DFT results

* In4NAs3 (Amm2): hybrid DFT (HSE06) (remark: without LO-TO splitting) highest phonon wavenumber at q = 0 (without LO–TO splitting) 447 1/cm
* Rb2NaHgF6 (Fm-3m), on the lattice of Rb2NaZnF6: hybrid DFT (HSE06) (remark: without LO-TO splitting) highest phonon wavenumber at q = 0 (without LO–TO splitting) 516 1/cm
* ordered MgSi0.5Sn0.5 (I4/mmm): DFT (LDA) (remark: without LO-TO splitting) highest phonon wavenumber at q = 0 (without LO–TO splitting) 239 1/cm
* ordered Mg0.5Zn0.5S0.75Te0.25 (P3m1): DFT (LDA) (remark: without LO-TO splitting) highest phonon wavenumber at q = 0 (without LO–TO splitting) 399 1/cm
* Ta2WIr (Fm-3m): DFT (PBEsol) (remark: without LO-TO splitting) highest phonon wavenumber at q = 0 (without LO–TO splitting) 185 1/cm
* CsCl-type TiRu: DFT (LDA) (remark: without LO-TO splitting) highest phonon wavenumber at q = 0 (without LO–TO splitting) 237 1/cm
* Co3Al2Ge2 (Immm), biaxially strained by +1% in the (100) plane: DFT (r2SCAN) (remark: without LO-TO splitting) highest phonon wavenumber at q = 0 (without LO–TO splitting) 374 1/cm
* Mn5Mo (C2/m): DFT (r2SCAN) (remark: doubtful; without LO-TO splitting) highest phonon wavenumber at q = 0 (without LO–TO splitting) 266 1/cm
* Nb4Au (I4/m): DFT (r2SCAN) (remark: without LO-TO splitting) highest phonon wavenumber at q = 0 (without LO–TO splitting) 227 1/cm
* SnSi2Ge3 (Cm), +2% biaxial strain in the (001) plane, other dimensions held: GFN1-xTB (tight binding) (remark: without LO-TO splitting) highest phonon wavenumber at q = 0 (without LO–TO splitting) 368 1/cm
* CSn3 (P3m1): DFT (r2SCAN) (remark: without LO-TO splitting) highest phonon wavenumber at q = 0 (without LO–TO splitting) 591 1/cm
* ordered Cs0.2Rb0.2Li0.6Br (Cm): PET-OMat-S+D3(BJ) (machine-learned potential) (remark: without LO-TO splitting) highest phonon wavenumber at q = 0 (without LO–TO splitting) 354 1/cm
* ordered Cd0.8Zn0.2S0.2Te0.8 (R3m): DFT (PBEsol) (remark: without LO-TO splitting) highest phonon wavenumber at q = 0 (without LO–TO splitting) 268 1/cm
* Cu4Ni2Sn3Sb3 (R32), biaxially strained by +2% in the (11-20) plane: DFT (r2SCAN) (remark: without LO-TO splitting) highest phonon wavenumber at q = 0 (without LO–TO splitting) 219 1/cm
* beta-molybdenum monoboride: hybrid DFT (HSE06) (remark: without LO-TO splitting) highest phonon wavenumber at q = 0 (without LO–TO splitting) 695 1/cm
* ordered InSe0.25S0.75 (Cm), biaxially strained by +0.5% in the (100) plane: r2SCAN+D3(BJ) (remark: without LO-TO splitting) highest phonon wavenumber at q = 0 (without LO–TO splitting) 307 1/cm